DFT results

Crystal & Space group & Case & Method & Remark & Result \\
\hline
(110) NaCaCoH6 surface & No. 216 & 4.9 Å thin film & HSEsol & - & ionization energy 6.31 eV \\
Li2AgMnCl6 & No. 1 & - & HISS & - & theoretical maximum gap around the Fermi energy 2.567 eV; theoretical energy separation between the highest filled and lowest empty states 1.121 eV; max. atomic spin moment m_s 3.987 μB \\
(10-11) RuPt surface & No. 166 & 9.3 Å thin film & r2SCAN+SOC & doubtful: it includes the strain energy of another functional's geometry & γ_surf 2.37 J m⁻² \\
CdZn4Se2Te3 & Cm & (010) surface, 8.5 Å film & vdW-DF2 & doubtful: it includes the strain energy of another functional's geometry & γ_surf 0.29 J m⁻² \\